First-principles data

1. Ir2SiO7 in No. 166: r2SCAN+rVV10 calculated least direct gap 0.51 eV
2. InBiTeSe in No. 166: r2SCAN+rVV10 volume 30 Å³/atom
3. ordered Sc0.2In0.8N in No. 26: DFT (r2SCAN) formation energy -0.5 eV/atom
4. NbScF7 in No. 44: r2SCAN+rVV10 calculated least direct gap 1.80 eV
5. Ge2S5 in C2, no spin: r2SCAN+rVV10 calculated band gap 2.5 eV
6. WAl2O6 in No. 162: derived from DFT (r2SCAN) band gap of the r2SCAN run from which G0W0 starts 2.81 eV
7. Hf2O3 in P42/nmc: DFT (r2SCAN) volume 11 Å³/atom
8. Cu3Ni2 in No. 164, (10-10)-oriented surface: DFT (r2SCAN) surface energy 2.0 J/m2